Simulation summary

We ran PBE+SOC on Rb2SbBr6 [Fm-3m] ((001) in-plane biaxial strain of -3%) and found that its density of states N(E) averaged over approximately EF ± 0.2 eV is 0.312 states/eV per atom.